Computed values

With B2GP-PLYP-D3(BJ)//ωB97X-D3(BJ), we obtain for the gas-phase dissociation SiH3(OiPr) → SiH2(OiPr) + H (remark: not checked against measurements) a ΔE_diss(0 K) of 3.82 eV.
With r²SCAN, we obtain for a Ga atom (bonded to 5 O; 3.14 Å from the defect) at an O vacancy holding two H (charge 0; as two H on metals; the missing O was bonded to 1 Ga and 2 Zn; nearest metals Zn at 1.5 Å, Zn at 2.7 Å, Zn at 2.8 Å, Zn at 3.5 Å and Ga at 3.5 Å) in InGaZnO4 in the amorphous phase (remark: such values missed their lab check; a learned potential made the glass; the structure isn't a minimum in HSE06; includes a lasting rearrangement of the glass) a ⁷¹Ga QCC (C_Q) of -13.4 MHz and a quadrupole asymmetry parameter η of 0.63.
With ωB97M-V/SMD//B3LYP-D4, we obtain for the splitting of SiF3-OSi(OH)3 (model cluster for SiO2) at its Si–O bond by aqueous HF with two etchant molecules taking part (3 further explicit waters, etchant at 1 mol/L, its parts already together, associative path) (remark: this method missed its lab check) an electronic part (gas phase) of the Gibbs activation barrier at 25 °C of -18.7 kJ/mol, an implicit solvation term in ΔG‡ (25 °C) of -17.1 kJ/mol, a zero-point vibrational energy (ZPVE) contribution to the Gibbs energy of activation at 25 °C of 12.9 kJ/mol, a thermal enthalpy component of the free energy barrier at 25 °C of -5.1 kJ/mol and a −TΔ‡S (25 °C) of 67.1 kJ/mol.
With r2SCAN+rVV10, we obtain for La-doped ferroelectric orthorhombic ZrO2 (Pca2_1) with 12.5% of the cations substituted, the dopants clustered on neighboring sites and charge-compensating vacancies on 3.12% of the O sites (stress-free, Zr28La4O62 cell, single domain, axis 1 the long one and 3 along the polarization as counted from fluorite) (remark: not checked against measurements; the polar phase is strongly distorted) a piezoelectric stress coefficient e33 of 1.24 C m⁻², a piezoelectric stress coefficient e31 of 1.29 C m⁻², a piezoelectric stress coefficient e32 of -1.17 C m⁻², a piezoelectric stress coefficient e15 of 0.96 C m⁻² and a piezoelectric stress coefficient e24 of 1.07 C m⁻².
Calculations on single Al adatom on a free-standing pristine 1T-PtS2 monolayer (at the transition state for passing through) with r2SCAN+rVV10 yield a vertical distance from the sheet midplane of 2.52 Å, a QB(Al) of 1.45 e, a Hirshfeld spin moment of Al of 0.27 Bohr magnetons, a M_tot of 1 Bohr magnetons, a d_min(Al–S) of 2.34 Å and an energy cost of deforming the sheet of 0.35 eV.
Calculations on the gas-phase reaction Se(NMe2) → Se + NMe2 with ωB97M-V//PBE0-D3(BJ) (remark: not checked against measurements) yield a bond strength as the dissociation enthalpy at T = 298 K of 238.3 kJ/mol, a Gibbs free energy of reaction at 298 K and 1 bar of 200 kJ/mol, a Gibbs free energy of reaction at 500 K and 1 bar of 173 kJ/mol and a Gibbs free energy of reaction at 700 K and 1 bar of 147 kJ/mol.
With rev-vdW-DF2, we obtain for the dissociation of adsorbed SiHF3 into adsorbed SiF3 and adsorbed H on the Ru/Si-terminated (110) surface of CsCl-type RuSi (remark: this method missed its lab check; the path may rise further; it probably has a faster way to split; only an estimate, as no saddle converged) a transition-state energy referenced to the vapor-phase reactant of -0.16 eV.
Calculations on an O atom (in Cl3H2HfO3Si; bonded to Si and Hf) of the adsorbed product of the step Si-O-H* + HfCl4 → Si-O-HfCl3* + HCl (earlier: SiCl4 binds at O-H and loses Cl as HCl, then H2O replaces the grafted group's Cl with OH, releasing HCl (three times)) on α-cristobalite SiO2 (101) with silanol number αOH = 4.9 nm⁻² (single silanols) (coverage 0.61 per nm²) with PBEsol ΔSCF on r2SCAN+rVV10 geometries (remark: not checked against measurements; the product may have lower forms) yield a ΔBE(O 1s) vs. gas-phase H2O (reference O bonded to 2 H) of -2.61 eV.